compound & symmetry & theory & remark & E$_{mix}$ (ref. SrBrI and SrClI, both C2/m) [meV/atom] \\
\hline
Sr2BrClI2 & Cm & LDA & doubtful: it includes the strain energy of another functional's geometry & 23.44 \\